DFT results

At the r2SCAN level, an O atom (bonded to 1 In, 1 Ga and 1 Zn; 3.55 Å from the defect) at interstitial H (charge -1; as H on metal; nearest metals Zn at 1.6 Å, Zn at 1.8 Å, Ga at 3.0 Å, Zn at 3.4 Å and Zn at 3.4 Å) in non-crystalline InGaZnO4 formed by cooling at 3 kelvin per picosecond (remark: not checked against measurements; a learned potential made the glass; usually not the lowest form at this charge; includes a lasting rearrangement of the glass; without the cell's charged background, about 0.2 eV higher per unit of positive charge; with the core hole its sign may differ) shows an O 1s XPS binding energy shift (initial-state approximation) referenced to the mean of all O sites in the defect-free film of 0.16 eV and an O 1s binding energy shift without final-state effects, relative to the same atom in the absence of the defect of -0.11 eV.